r2SCAN gives B-site Be (Be_{B}) in BK₂LiO₃ (#5) (1-in-4 replacement) a unit cell dimension a of 8.770 angstrom, a unit-cell parameter b of 6.138 angstrom, a unit-cell parameter c of 7.290 angstrom, an average bond length at the dopant site (3 nearest neighbors) of 1.524 angstrom and a relative change in volume per atom of 1.469 %. r2SCAN gives vanadium-site Ge (Ge_{V}) in O₄ScV (#15) (1-in-4 replacement) a unit cell dimension a of 6.883 angstrom, a unit-cell parameter b of 10.61 angstrom, a unit-cell parameter c of 4.868 angstrom, an average bond length at the dopant site (4 nearest neighbors) of 1.775 angstrom and a relative change in volume per atom of -0.034 %.